stannite Cu2CdSiTe4 [I-42m], -2% uniaxial strain along [100] by PET-MAD-S 1.6 (machine-learned potential) → E_strain 1.242 meV/atom, stress along the uniaxial loading direction (positive for tension) -0.690 GPa
ZrTa3Si3GeTe4 [Cm] by HSE06+D3(BJ) → atomic volume 19.9 Å³ per atom